First-principles data

1. CaBe2N2 (I4/mcm): r²SCAN+rVV10 density 2.75 g/cm³, energy above competing phases -91 meV/atom, cohesive energy 5.23 eV/atom
2. cubic Dy3Ni6Ga2 (#229), H at an interstitial site: r²SCAN (remark: 4f moments left out) binding energy of one added H atom 1.12 eV, volume that one added H atom takes up -2.4 Å³, change of the cell's net moment with one H atom added 0.00 μB
3. cubic Li2PtH6 (#225): HSE06 calculated least direct gap 5.64 eV
4. FeOCl-type ZrNCl, (001) facet: vdW-DF-cx surface energy 0.11 J/m²